Calculated properties

ScPt(110)/Ga2AsP(100) [zincblende (110)] interface by r²SCAN+rVV10 → shortest distance across 2.44 Å, interface dipole -0.70 eV
a-SiO2 with an IrTa metal gate by r2SCAN meta-GGA (remark: a learned potential made the glass) → effective work function 4.232 eV, work function of the parted electrode 4.195 eV
AuGa2/diamond(110) contact by r²SCAN with HSE06 band edges (remark: this method failed its lab check) → electron barrier 4.17 eV, hole barrier 1.13 eV
Pd4S(001)/rhombohedral Al2O3(11-23) interface by r²SCAN+rVV10 → shortest distance across 2.15 Å, interface dipole 0.38 eV